Calculated properties

C2H9BKN (P21/c) was studied in r²SCAN+rVV10, where its B0 equals 12 GPa.

Within DFT (r2SCAN), NpH3 (Cmc21) is found to have a B0 of 64 GPa.

Within r²SCAN+U, BaNiCo3O8 (R-3m, #166) is found to have a B0 of 74 GPa.

C6H16Br6N4O4Re (P-1, #2) was studied in r²SCAN+rVV10, where its B0 equals 17 GPa.

Na2Ge3P3 (C2/m, #12) was studied in DFT (r2SCAN), where its B0 equals 34 GPa.

Within DFT (r2SCAN), UO2(IO3)2 (P2_1/c, #14) is found to have a B0 of 27 GPa.

Within DFT (r2SCAN), EuCu5In (R-3m, #166) is found to have a B0 of 97 GPa.

Within DFT (r2SCAN), Mg4Ag3 (R-3) is found to have a B0 of 65 GPa.

Within DFT (r2SCAN), La4CNF2 (P2/m, #10) is found to have a B0 of 85 GPa.

Within DFT (r2SCAN), Mg3RhSn2 (Immm, #71) is found to have a B0 of 67 GPa.

Within r²SCAN+rVV10, AgGaGeSe4 (I-4, #82) is found to have a B0 of 37 GPa.

FeRuO4 (P2_1/c, #14) was studied in r²SCAN+U, where its B0 equals 212 GPa.

Within DFT (r2SCAN), Zr9W4B (P63/mmc) is found to have a B0 of 143 GPa.

La2AuGaSe5 (Cmc2_1, #36) was studied in r²SCAN+rVV10, where its B0 equals 56 GPa.

Within DFT (r2SCAN), Nb14MoPt (P4/mmm) is found to have a B0 of 191 GPa.

Within DFT (r2SCAN), GdCuPb (P6_3/mmc, #194) is found to have a B0 of 73 GPa.

Within DFT (r2SCAN), Mg2Ir3Zn3 (Amm2, #38) is found to have a B0 of 157 GPa.

ScPd3Al2 (P4/mmm, #123) was studied in DFT (r2SCAN), where its B0 equals 149 GPa.

ScMnGe2 (Pbam, #55) was studied in DFT (r2SCAN), where its B0 equals 84 GPa.

Within DFT (r2SCAN), Y5CoAg4 (P4/mmm, #123) is found to have a B0 of 72 GPa.

Ag2BeSnS4 (I-42m) was studied in DFT (r2SCAN), where its B0 equals 66 GPa.

Within r²SCAN+U+rVV10, FrTiBr3 (C2/m, #12) is found to have a B0 of 18 GPa.

Ca2MnCrO6 (P-1) was studied in r²SCAN+U, where its B0 equals 195 GPa.

Within DFT (r2SCAN), ZrZnIn (Cmmm) is found to have a B0 of 99 GPa.

Within r²SCAN+U, Sr2ZnFeO6 (Fm-3m, #225) is found to have a B0 of 138 GPa.

Within r²SCAN+rVV10, HgGeSe (P2_1/m, #11) is found to have a B0 of 30 GPa.

Zr2PTe (R3m) was studied in DFT (r2SCAN), where its B0 equals 108 GPa.

Ni6SnTe2 (I4mm, #107) was studied in DFT (r2SCAN), where its B0 equals 120 GPa.

Within DFT (r2SCAN), ScTa6C3S6 (C2/m, #12) is found to have a B0 of 126 GPa.

BaSn2O3 (Cmcm, #63) was studied in DFT (r2SCAN), where its B0 equals 45 GPa.

Cs2PbO3 (Cmcm, #63) was studied in DFT (r2SCAN), where its B0 equals 42 GPa.

Within DFT (r2SCAN), ZrTi5C6 (C2/m, #12) is found to have a B0 of 253 GPa.